Calculated properties

VWIrAu (Pmmm)
functional: WC
near-Fermi-level density of states (DOS, window half-width ≈ 0.2 eV): 0.701 states/eV per atom
average Fermi velocity: 3.821 10⁵ m/s

NbSnS2Se2 (P-6m2), at 1.5 GPa
functional: DFT (LDA)
near-Fermi-level density of states (DOS, window half-width ≈ 0.2 eV): 0.555 states/eV per atom

Y3Zn2Si (P4/mmm)
functional: DFT-HSE06
near-Fermi-level density of states (DOS, window half-width ≈ 0.2 eV): 0.427 states/eV per atom

Pt3Se4Te2 (P3m1, #156), pressurized to 0.5 GPa
functional: DFT (LDA)
near-Fermi-level density of states (DOS, window half-width ≈ 0.2 eV): 0.346 states/eV per atom

Ti2RuSi2 (Immm, #71)
functional: DFT (LDA)
near-Fermi-level density of states (DOS, window half-width ≈ 0.2 eV): 0.655 states/eV per atom

Hf5Al2 (C2/m, #12), pressurized to 6 GPa
functional: DFT (LDA)
near-Fermi-level density of states (DOS, window half-width ≈ 0.2 eV): 0.896 states/eV per atom

Ca3Pd2 (Immm, #71), at the lattice parameters of Ca3Ag2
functional: DFT-PBEsol
near-Fermi-level density of states (DOS, window half-width ≈ 0.2 eV): 0.543 states/eV per atom
isotropically averaged Drude plasma energy: 3.821 eV
direction-averaged ρλ: 18.81 10⁻¹⁶ Ω m²

Mo5Al (Cmmm, #65), at the lattice parameters of Nb5Al
functional: vdW-DF-cx
near-Fermi-level density of states (DOS, window half-width ≈ 0.2 eV): 1.039 states/eV per atom

KAgSbCl6 (C2)
functional: DFT-r2SCAN
remark: doubtful: the average over energy may be far from the value at the Fermi level itself, and can even change the other way
near-Fermi-level density of states (DOS, window half-width ≈ 0.2 eV): 0.601 states/eV per atom

ScGa2Al3 (P-4m2)
functional: HISS
near-Fermi-level density of states (DOS, window half-width ≈ 0.2 eV): 0.383 states/eV per atom

LaAu2Zn2 (I4/mmm, #139), +1.5% strain applied along the [001] axis
functional: WC
near-Fermi-level density of states (DOS, window half-width ≈ 0.2 eV): 0.560 states/eV per atom
E(ε) − E(0): 0.214 meV/atom
uniaxial tensile stress (negative in compression): 0.599 GPa

In4NAs2Sb (P3m1, #156)
functional: DFT-PBEsol
near-Fermi-level density of states (DOS, window half-width ≈ 0.2 eV): 0.143 states/eV per atom

Pt2NiAl3 (R3m, #160)
functional: DFT-PBEsol
near-Fermi-level density of states (DOS, window half-width ≈ 0.2 eV): 0.472 states/eV per atom
VRH shear modulus G: 20.28 GPa
Young's modulus E in the Hill approximation: 58.14 GPa
C11: 165.4 GPa
C12: 135.9 GPa
C13: 128.9 GPa

Zr2InC MAX phase
functional: AM05
near-Fermi-level density of states (DOS, window half-width ≈ 0.2 eV): 0.285 states/eV per atom

AgAl3 (P2/c, #13)
functional: DFT (LDA)
near-Fermi-level density of states (DOS, window half-width ≈ 0.2 eV): 0.336 states/eV per atom

InB3P2Sb2 (P-4m2, #115)
functional: AM05
near-Fermi-level density of states (DOS, window half-width ≈ 0.2 eV): 0.064 states/eV per atom

AgTi4 (I4/mmm, #139)
functional: vdW-DF3-opt1
near-Fermi-level density of states (DOS, window half-width ≈ 0.2 eV): 1.264 states/eV per atom

titanium diselenide (TiSe2) (P6_3mc, #186)
functional: optB88-vdW
near-Fermi-level density of states (DOS, window half-width ≈ 0.2 eV): 0.325 states/eV per atom

NbRhPtPd (I-4m2, #119), at the lattice parameters of NbRhPtCu
functional: WC
near-Fermi-level density of states (DOS, window half-width ≈ 0.2 eV): 0.657 states/eV per atom
average Fermi velocity: 3.709 10⁵ m/s

ZnLa3O (Pm-3m, #221)
functional: PBEsol+SOC
remark: doubtful
near-Fermi-level density of states (DOS, window half-width ≈ 0.2 eV): 0.681 states/eV per atom

TiNbZn2 (P4/mmm, #123)
functional: rev-vdW-DF2
near-Fermi-level density of states (DOS, window half-width ≈ 0.2 eV): 0.702 states/eV per atom
average Fermi velocity: 3.768 10⁵ m/s

Zr4PdZn (P4/mmm, #123)
functional: BLYP
near-Fermi-level density of states (DOS, window half-width ≈ 0.2 eV): 0.695 states/eV per atom

MoB3 (R-3m)
functional: HSE12s
near-Fermi-level density of states (DOS, window half-width ≈ 0.2 eV): 0.098 states/eV per atom

BaAgC2 (P4/mmm, #123)
functional: DFT-PBEsol
near-Fermi-level density of states (DOS, window half-width ≈ 0.2 eV): 0.928 states/eV per atom
C11: 184.0 GPa
C12: 75.69 GPa
C13: 35.46 GPa
C33: 103.1 GPa
C44: 30.63 GPa

Zr2N (P4_2/mnm, #136), at the lattice parameters of Ti2N
functional: DFT-HSE06
near-Fermi-level density of states (DOS, window half-width ≈ 0.2 eV): 0.418 states/eV per atom

ZrWGe (P-62m, #189)
functional: DFT-HSE06
near-Fermi-level density of states (DOS, window half-width ≈ 0.2 eV): 0.790 states/eV per atom

ZrSi2-type hafnium digermanide, +0.75% (001) biaxial strain
functional: r²SCAN+D3(BJ)-ATM
near-Fermi-level density of states (DOS, window half-width ≈ 0.2 eV): 0.272 states/eV per atom
E(ε) − E(0): 1.329 meV/atom
half-trace of the in-plane stress tensor (compression negative): 1.585 GPa

SrAl2 (I4_1/amd, #141), at the lattice parameters of SrZn2
functional: DFT-PBEsol
near-Fermi-level density of states (DOS, window half-width ≈ 0.2 eV): 0.715 states/eV per atom
isotropically averaged Drude plasma energy: 4.216 eV
basal-plane Drude plasma energy ħω_p: 4.280 eV
Drude plasma frequency for light polarized along c: 4.085 eV
direction-averaged ρλ: 13.36 10⁻¹⁶ Ω m²
ρ_0λ within the basal plane: 12.36 10⁻¹⁶ Ω m²

CoCuAl4 (R-3m, #166), at the lattice parameters of PtCuAl4
functional: optB86b-vdW
near-Fermi-level density of states (DOS, window half-width ≈ 0.2 eV): 0.510 states/eV per atom

BaMgAl3 (I-4m2, #119), uniaxially strained by +2% along [100], zero transverse strain
functional: MS-PBEl
near-Fermi-level density of states (DOS, window half-width ≈ 0.2 eV): 0.344 states/eV per atom
E(ε) − E(0): 2.440 meV/atom
uniaxial tensile stress (negative in compression): 1.577 GPa

LaYPtCu (Amm2), on the lattice of LaYPtPd
functional: HSEsol
near-Fermi-level density of states (DOS, window half-width ≈ 0.2 eV): 0.601 states/eV per atom
average Fermi velocity: 4.690 10⁵ m/s

TiWAlC (P-3m1)
functional: optB86b-vdW
near-Fermi-level density of states (DOS, window half-width ≈ 0.2 eV): 0.351 states/eV per atom